Simulation summary

Compound & System & Theory & Electron affinity [eV] \\
\hline
ordered Cd0.5Zn0.5Cl2 & 2D sheet & DFT (LDA) & 4.21 \\